Compound, System, Theory, Remark, Result
bare Cu(100) substrate, "ordered monolayer of the phosphonic acid C12H27O3P (R-PO(OH)2 → RPO3* + H2, R = dodecyl), 4.51 molecules/nm², 2 per cell", rev-vdW-DF2, this kind of calculation missed its lab check; such changes were mostly too negative, WF shift vs. uncoated substrate -0.03 eV
bare (0001) surface of α-Al2O3, "ordered monolayer of the carboxylic acid C13H26O2 (R-COOH → RCOO* + H*, R = dodecyl, H* on a surface anion), 5.11 molecules/nm², 1 per cell", BEEF-vdW on rev-vdW-DF2 geometries, this kind of calculation missed its lab check; such changes were mostly too negative, "ΔΦ (vacuum level shift, no band bending) -0.37 eV"